According to r2SCAN+D3(BJ), InGaAl2Se5S [Pm] (remark: doubtful: it includes the strain energy of another functional's geometry) has an energy of mixing from InGaAl2Se6 and InGaAl2S6 in the Pm structure of 13.27 meV/atom.